DFT results

- fluorinated (-111) facet of m-ZrO2 carrying 18.0 F per square nanometre, reaction Zr(NH3)2* + 4 F* → Zr vacancy + ZrF4(NH3)2(g) at a top Zr atom (originally bonded to 6 F; already out on the surface, 6.4 Å from its lattice site), restructured surface, 1.33 nm² supercell: rev-vdW-DF2//r²SCAN+rVV10 (remark: not checked against measurements; the last uptake includes an O atom's return to its site; the surface has many rebuilt forms, and lower ones may exist; the surface is metastable, as it has a lower form) etch product desorption energy 2.97 eV
- fivefold site on the (01-12) surface of CrF3, reaction CrCl2* + F* → Cr vacancy + CrFCl2(g) at a top Cr atom (originally bonded to 5 F), cell area 1.27 nm²: RPBE//r²SCAN+rVV10 (remark: not checked against measurements; a state may be metastable; includes a rearrangement of the surface) etch product desorption energy 2.41 eV
- ScF3 (100) facet at its site of sixfold coordination, reaction ScBr3* → Sc vacancy + ScBr3(g) at a top Sc atom (originally bonded to 6 F), cell area 1.62 nm²: r²SCAN+rVV10 (remark: not checked against measurements; a state may be metastable; includes a rearrangement of the surface; the vacancy's form may be peculiar to r2SCAN+rVV10) etch product desorption energy 4.27 eV
- chlorinated monoclinic HfO2(-111), with 9.2 Cl per nm², reaction Hf(CF3COO)3* + Cl* → Hf vacancy + HfCl(CF3COO)3(g) at a top Hf atom (originally bonded to 4 O and 3 Cl), 1.31 nm² cell: ωB97M-V//r²SCAN+rVV10 (remark: not checked against measurements; includes the strain of a crowded layer; may include a rearrangement of the surface) etch product desorption energy 3.57 eV
- fluorinated α-Al2O3(0001), with 10.2 F per nm², reaction Al(acnac)3* → Al vacancy + Al(acnac)3(g) (acnac = 4-iminopent-2-en-2-olate) at a top Al atom (originally bonded to 3 F and 3 O), in a rebuilt form of the surface, 1.37 nm² cell: rev-vdW-DF2//r²SCAN+rVV10 (remark: not checked against measurements; a state may be metastable; crowded by its periodic images; the surface has many rebuilt forms, and lower ones may exist) etch product desorption energy 5.71 eV
- fluorinated anatase TiO2(101), with 10.3 F per nm², reaction TiH2* + 2 F* → Ti vacancy + TiH2F2(g) at a top Ti atom (originally bonded to 4 O and 2 F), 1.16 nm² cell: rev-vdW-DF2//r²SCAN+rVV10 (remark: not checked against measurements; a state may be metastable) etch product desorption energy 3.71 eV
- GaF3 (01-12) facet at its site of sixfold coordination, reaction Ga(HCOO)2* + F* → Ga vacancy + GaF(HCOO)2(g) at a top Ga atom (originally bonded to 6 F), cell area 2.01 nm²: RPBE//r²SCAN+rVV10 (remark: not checked against measurements; a state may be metastable) etch product desorption energy 2.03 eV
- (001) SnF4, reaction Sn(DME)* + 4 F* → Sn vacancy + SnF4(DME)(g) (DME = 1,2-dimethoxyethane) at a top Sn atom (originally bonded to 6 F), cell area 1.65 nm²: ωB97M-V//r²SCAN+rVV10 (remark: not checked against measurements) etch product desorption energy 4.00 eV